optPBE-vdW run on Cu1 Ga4 (P3121) finished: calculated VBM–CBM gap = 0.00 eV
N12 run on ordered Mg0.5Hg0.5Se (Cm) finished: calculated VBM–CBM gap = 0.69 eV